First-principles data

diamond cubic Si (space group Fd-3m), Al on Si's site next to Sb on Si's site, charge 0, atom: Sb with 3 Si at 2.54 to 2.55 Å and 1 Al at 2.61 Å, part of the defect / HSE06 ΔSCF on r2SCAN geometries (remark: such values missed their lab check, which had only other elements; one k-point can split like atoms by about 0.3 eV) / Sb 3d core-level shift with respect to Sb_Si in the +1 charge state -0.67 eV
rutile SnO2 (space group P4_2/mnm, #136), antimony-indium pair (Sb(Sn)–In(Sn)), charge 0, atom: Sb with 6 O at 1.96 to 2.01 Å, part of the defect / PBEsol ΔSCF on r2SCAN geometries (remark: such values missed their lab check, which had only other elements) / Sb 3d core-level shift with respect to Sb_Sn in the +1 charge state -0.48 eV